crystal & space group & theory & result \\
\hline
IrCuGa$_3$ & C2/m & r2SCAN & elastic constant C$_{44}$ 36.0 GPa; elastic constant C$_{55}$ 61.8 GPa; elastic constant C$_{66}$ 55.8 GPa; elastic constant C$_{15}$ 27.8 GPa; elastic constant C$_{25}$ 1.2 GPa; elastic constant C$_{35}$ 13.4 GPa \\
Pd$_8$InAl$_2$ & C2/m & r2SCAN & elastic constant C$_{46}$ 9.3 GPa \\
CsTmZnSe$_3$ & Cmcm & r²SCAN+rVV10 & elastic constant C$_{11}$ 75.2 GPa; elastic constant C$_{12}$ 16.6 GPa; elastic constant C$_{13}$ 12.4 GPa; elastic constant C$_{22}$ 40.6 GPa; elastic constant C$_{23}$ 12.6 GPa; elastic constant C$_{33}$ 91.8 GPa \\
AgC$_3$O$_4$N & Pbca & r2SCAN & elastic constant C$_{44}$ 20.6 GPa; elastic constant C$_{55}$ 12.2 GPa; elastic constant C$_{66}$ 11.7 GPa \\